Calculated properties

| compound | method | closest Au separation at the energetically most favourable adsorption site [angstrom] | adatom height at the lowest-energy site, relative to the outermost atom of the clean surface [angstrom] | Bader charge at the most stable site [e] | magnitude of the adatom's Hirshfeld magnetic moment (spin only) at the lowest-energy site [μ_B] | hcp−fcc hollow-site energy difference [eV] |
|---|---|---|---|---|---|---|
| a single Mg adatom on Au(111) | r2SCAN+rVV10 | 2.60 | 1.92 | 1.31 | 0.00 | -0.004 |